{"formula": "monoclinic Cd₆SSe₂Te₃", "sg": "#6", "xc": "DFT-PBEsol", "formation enthalpy [eV atom⁻¹]": -0.47}
{"formula": "monoclinic TiMnAu₄", "sg": "#12", "xc": "SevenNet-l3i5 (machine-learned potential)", "formation enthalpy [eV atom⁻¹]": -0.30}
{"formula": "Mg3HgS2Se2", "sg": "Pmm2", "xc": "DFT-HSE06", "formation enthalpy [eV atom⁻¹]": -1.18}
{"formula": "Sn3S", "sg": "R-3c", "xc": "DFT-r2SCAN", "formation enthalpy [eV atom⁻¹]": 0.10}